DFT results

According to HSE06, Mo2SnC (P-6m2) has a V/N of 14 Å³/atom.
According to MS-B86bl, MoPt2Ag (P4/mmm) has an electronic DOS in a window of about ±0.2 eV centered on the Fermi energy of 0.520 states/eV per atom and an avg. Fermi velocity v_F of 5.714 10⁵ m/s.